Simulation summary

According to RPBE//PBE0-D3(BJ), the gas-phase reaction Al(CH3CH(CH2)CH3)Br2 → Al(CH3)Br2 + CH3CHCH2 (remark: not checked against measurements) has a ΔrH(298 K) of 40.4 kJ mol⁻¹.
According to r2SCAN-D4//ωB97X-D3(BJ), the gas-phase ligand exchange TaI5 + Si2H6 → TaHI4 + SiH3SiH2I (remark: not checked against measurements) has a ΔrH(298 K) of 16.9 kJ mol⁻¹.
At the ωB97M(2)//PBE0-D3(BJ) level, the gas-phase reaction Te(SiMe3)2 + NH3 → Te(SiMe3)(NH2) + SiHMe3 (remark: not checked against measurements) shows a ΔH_rxn at 298 K of 135.0 kJ mol⁻¹.
At the r2SCAN-D4//ωB97X-D3(BJ) level, the gas-phase abstraction Rh(EtCp)(chd) + H → Rh(cyclo[C(CHCH3)CHCHCHCH])(chd) + H2 (chd: 1,3-cyclohexadiene) (remark: the same calculation in ωB97M-V missed its lab check on transition metals' reaction enthalpies) shows a ΔrH(298 K) of -83.0 kJ mol⁻¹.
According to optB88-vdW//PBE0-D3(BJ), the gas-phase reaction cyclo[C(CH2CH3)(SiI3)CHCHCHCH] → cyclo[C(CHCH3)CHCHCHCH] + SiHI3 (remark: not checked against measurements) has a ΔrH(298 K) of 105.3 kJ mol⁻¹.
According to PBE0-D3(BJ)//ωB97X-D3(BJ), the gas-phase protolysis Rh(acac)3 + HCl → Rh(acac)2Cl + Hacac (Hacac: acetylacetone (enol), acac: acetylacetonate) (remark: the same calculation in ωB97M-V missed its lab check on transition metals' reaction enthalpies) has a ΔrH(298 K) of 70.3 kJ mol⁻¹.
At the rev-vdW-DF2//PBE0-D3(BJ) level, the gas-phase reaction CH3C(CH2)CCH → CH2CCCH + CH3 shows a ΔrH(298 K) of 354.6 kJ mol⁻¹.
At the ωB97M(2)//PBE0-D3(BJ) level, the gas-phase reaction TiEt4 + H2S → TiEt3(SH) + C2H6 (remark: not checked against measurements) shows a ΔH_rxn at 298 K of -148.0 kJ mol⁻¹.
According to r2SCAN-D4//PBE0-D3(BJ), the gas-phase reaction WOBr4 + H2 → W(O)HBr3 + HBr (remark: not checked against measurements) has a ΔH_rxn at 298 K of 68.6 kJ mol⁻¹.
At the ωB97M-V//ωB97X-D3(BJ) level, the gas-phase abstraction Ru(C6H6)(chd) + H → Ru(cyclo[CH2CHCHCHCHCH])(C6H6) + H2 (chd: 1,3-cyclohexadiene) (remark: this method missed its lab check on transition metals' reaction enthalpies) shows a ΔrH(298 K) of -78.2 kJ mol⁻¹, a ΔG_rxn (100 °C, 1 bar) of -86.6 kJ mol⁻¹, a ΔG_rxn (200 °C, 1 bar) of -89.1 kJ mol⁻¹, a ΔG_rxn (300 °C, 1 bar) of -91.6 kJ mol⁻¹ and a ΔG_rxn (400 °C, 1 bar) of -94.2 kJ mol⁻¹.
At the CCSD(T)//ωB97X-D3(BJ) level, the gas-phase ligand exchange NbI5 + BH3 → NbHI4 + BH2I (remark: not checked against measurements) shows a ΔrH(298 K) of 10.3 kJ mol⁻¹.
At the r2SCAN-D4//PBE0-D3(BJ) level, the gas-phase reaction Si(CH3)3(N(CH3)2) → SiH(CH3)3 + CH3NCH2 (remark: not checked against measurements) shows a ΔrH(298 K) of 149.1 kJ mol⁻¹.